formula & symmetry & system & theory & remark & A_iso(²⁹Si) [MHz] & ²⁹Si dipolar hyperfine coupling T (A∥ = a_iso + 2T) [MHz] \\
\hline
diamond cubic Si & Fd-3m & Fe on Si's site, charge 0, spin 2, about Cs symmetry, nucleus: Si with 4 Si at 2.34 to 2.36 Å, 3.92 Å from the atom with the most spin, mean of 3 alike & HSE06 & the isotropic part lacks core polarization & -4.61 & -0.96 \\